{"compound": "α-germanium monotelluride", "space_group": "R3m", "system": "+2% equibiaxial strain in (0001)", "method": "GGA-PBEsol", "strain normal to the (0001) plane [%]": -1.810}
{"compound": "α-germanium(IV) nitride", "system": "-2.4% equibiaxial strain in (0001)", "method": "GGA-PBE", "strain normal to the (0001) plane [%]": 1.575}
{"compound": "ordered In₀.₅Ga₀.₅N", "space_group": "R3m", "system": "-1.2% equibiaxial strain in (0001)", "method": "GGA-PBE", "strain normal to the (0001) plane [%]": 0.620}
{"compound": "hexagonal trirubidium antimonide", "space_group": "P6₃/mmc", "system": "-2.4% equibiaxial strain in (0001)", "method": "GGA-PBEsol", "strain normal to the (0001) plane [%]": 0.806}
{"compound": "HfAsI", "space_group": "P3m1", "system": "-1% equibiaxial strain in (0001)", "method": "PBE+D3(BJ)", "strain normal to the (0001) plane [%]": 0.365}
{"compound": "TaNb₃C₂N₂", "space_group": "R-3m", "system": "-1.6% equibiaxial strain in (0001)", "method": "GGA-PBE", "strain normal to the (0001) plane [%]": 1.483}
{"compound": "w-boron nitride", "space_group": "P6₃mc", "system": "+1.5% equibiaxial strain in (0001)", "method": "GGA-PBE", "strain normal to the (0001) plane [%]": -0.164}
{"compound": "B₂NP", "space_group": "R3m", "system": "-2% equibiaxial strain in (0001)", "method": "GGA-PBE", "strain normal to the (0001) plane [%]": 0.517}
{"compound": "Pt₃Se₄Te₂", "space_group": "P3m1", "system": "-1% equibiaxial strain in (0001)", "method": "rev-vdW-DF2", "strain normal to the (0001) plane [%]": 1.519}
{"compound": "WMo₃S₆Se₂", "space_group": "P3m1", "system": "+4.5% equibiaxial strain in (0001)", "method": "PBE+D3(BJ)", "strain normal to the (0001) plane [%]": -1.602}
{"compound": "Cu₂AlGaO₄", "space_group": "P-3m1", "system": "-3% equibiaxial strain in (0001)", "method": "GGA-PBE", "remark": "doubtful", "strain normal to the (0001) plane [%]": 1.073}
{"compound": "Hf5NbN6", "space_group": "P-3m1", "system": "-0.5% biaxial strain in the (0001) plane", "method": "r²SCAN", "strain normal to the (0001) plane [%]": 0.435}